Cl-covered Si(001)-2×1, reaction Ge2H6(g) + Cl* → GeH3* + GeH3Cl(g) (exchange with a surface group; the two bonds swap partners) at a surface Si atom, in-plane supercell area 2.36 nm² by r²SCAN+rVV10 => ΔE$_{ZPE}$ of the intrinsic activation barrier (adsorbed state → TS) -0.02 eV, ZPE correction to the transition state energy, referenced to the separated reactants -0.01 eV, zero-point vibrational contribution to ΔE$_{ads}$ in the pre-reaction state 0.01 eV
non-crystalline SiO$_{2}$ carrying 4.1 Si-CH$_{3}$ moieties per nm², etch step (*O)3Si(CH3) + HCl(g) → (*O)3SiCl + CH4(g) (HCl replacing CH3), Si site with initial Si-O bond lengths of 1.62, 1.64 and 1.67 Å and Si-C of 1.85 Å, cleavage of the 1.85 Å bond, 1.45 nm² surface cell by r²SCAN+rVV10 (remark: one patch of a glass that a learned potential made; one site of one small amorphous model) => vibrational zero-point correction to ΔE‡ with respect to the pre-reaction adsorption complex -0.03 eV, zero-point energy correction to the TS energy with respect to the isolated reactants 0.02 eV, vibrational zero-point correction to ΔE$_{ads}$ of the unreacted molecule 0.04 eV
Si$_{0.5}$Ge$_{0.5}$(100)-(2×1) slab with every dimer atom bonded to a single H, etch step (*Si)2GeF2 + HF(g) + H2O(g) → (*Si)GeF3 + *SiH + H2O(g) (HF breaking the Ge-Si back bond, with H2O as the proton's relay; once the site has reacted with 1 HF), site with one Ge atom initially bonded to two F (1.74, 1.76 Å) and two Si (2.39, 2.39 Å), 1.22 nm² surface cell by r²SCAN+rVV10 (remark: one random arrangement of the alloy) => change in zero-point energy from the adsorbed state to the transition state -0.14 eV, ZPE correction to the transition-state energy (vs. separated reactants) 0.05 eV, ΔZPE for co-adsorbing both reactant molecules prior to reaction 0.18 eV, ZPE correction to the reaction energy (separated reactants → separated products) 0.02 eV
Ge(110), with one H on each top Ge atom, etch step (*Ge)(*GeH)2GeH + H2O(g) + H2O(g) → (*Ge)(*GeH)GeH(OH) + *GeH2 + H2O(g) (H2O breaking the Ge-Ge chain bond, with a second H2O as the proton's relay), 1.36 nm² cell by r²SCAN+rVV10 => vibrational zero-point correction to ΔE‡ with respect to the pre-reaction adsorption complex -0.06 eV, zero-point energy correction to the TS energy with respect to the isolated reactants 0.05 eV, ΔZPE for co-adsorption of both molecules prior to reaction 0.11 eV, ZPE correction to the reaction energy (separated reactants → separated products) 0.00 eV